DFT results

Rh12Ce4Si(211) surface (space group #229) by r²SCAN => work function 3.63 eV
LaPdGe (space group P63/mmc), (10-12) surface by r²SCAN => work function 2.81 eV
GaZnDy(11-24) surface (space group #194) by r²SCAN => work function 3.74 eV
CsCl-type MgLa(210) surface by r²SCAN => work function 2.94 eV
MnFeB (space group C2/m), (20-1) surface by r²SCAN => work function 4.61 eV
CdBa3O(100) surface (space group #140) by r2SCAN+rVV10 => work function 2.23 eV
CsCl-type ZnZr(221) surface by r²SCAN => work function 3.67 eV
MoNb3(110) surface (space group #225) by r²SCAN => work function 4.51 eV
L10 PdFe(101) surface by r²SCAN => work function 4.61 eV
MgCoAl4 (space group Cmcm), (011) surface by r²SCAN => work function 3.81 eV
Pt5K(20-21) surface (space group #191) by r²SCAN => work function 4.33 eV
TiP2(101) surface (space group #62) by r²SCAN => work function 4.43 eV
Zr8Mg(331) surface (space group #63) by r²SCAN => work function 3.73 eV
ZnTi2N(001) surface (space group #63) by r²SCAN => work function 3.85 eV
Bi2MnY6(10-10) surface (space group #189) by r²SCAN => work function 3.29 eV
KCs3(30-31) surface (space group #194) by r2SCAN+rVV10 => work function 2.09 eV